First-principles data

Compound & Space group & Case & Theory & Result & observed \\
\hline
PbCuI3 & R3m & - & r2SCAN+rVV10 & ρ 6.06 g/cm^3; atomisation energy per atom 2.78 eV per atom & - \\
hexagonal MgB$_2$ & - & - & r²SCAN & ρ 2.67 g/cm^3; energy relative to competing phases -34 meV atom⁻¹; atomisation energy per atom 4.87 eV per atom; density of states at the Fermi energy 0.22 per eV per atom & density 2.57 g/cm³, cohesive energy 323.3 kcal/mol (derived from the formation enthalpy) \\
10 µm, 3.5×10¹⁵ cm⁻³ doped 3C-SiC drift region & - & - & PBE bands corrected to HSE06 with PBE electron-phonon scattering, in an energy-diffusion equation & field at which an electron creates 10⁴ electron–hole pairs per centimetre travelled 1.27 MV/cm & - \\
α-CsPbI$_3$ & - & - & r2SCAN+rVV10 & ρ 4.86 g/cm^3; energy relative to competing phases 59 meV atom⁻¹; atomisation energy per atom 2.79 eV per atom & - \\
orthorhombic Ti$_2$Sn$_3$ & Cmce & - & r²SCAN & ρ 7.17 g/cm^3; energy relative to competing phases -12 meV atom⁻¹; atomisation energy per atom 4.13 eV per atom; density of states at the Fermi energy 0.39 per eV per atom & - \\
monoclinic LaTaO$_2$F$_4$ & C2/m & - & r2SCAN+rVV10 & cell volume per atom 15.8 A^3/atom & - \\
Ti–V$_O$ pair (threefold O site) in HfO$_2$ at Δμ(O) = −1 eV & - & - & r2SCAN (Freysoldt) & thermal ionization energy of the first trapped electron 1.84 eV; E$_{opt}$ of the first trapped electron 2.87 eV; defect correlation energy U 0.376 eV; binding energy 0.436 eV & - \\
tetragonal CrBe & P4/mmm & (110) slab, no spin & GGA-PBE & work function 4.10 eV & - \\